Simulation summary

With r2SCAN+rVV10, we obtain for tetragonal Th₄Ge₃Se (space group I4/mmm) a calculated energy band gap of 0.00 eV.